Calculated properties

- C3Si5 (Amm2): GGA-PBEsol density of states N(E) averaged over approximately EF ± 0.2 eV 0.237 states/eV per atom
- potassium triiodide (I4/mmm): vdW-DF (remark: doubtful) density of states N(E) averaged over approximately EF ± 0.2 eV 1.028 states/eV per atom
- Cd₂SrCO (P3m1), with the lattice vectors of SrZn₂CO: GGA-PBEsol density of states N(E) averaged over approximately EF ± 0.2 eV 0.186 states/eV per atom
- NiPt₂TiSi₄ (Pm), under uniaxial strain of -1% in the [010] direction: LDA density of states N(E) averaged over approximately EF ± 0.2 eV 0.581 states/eV per atom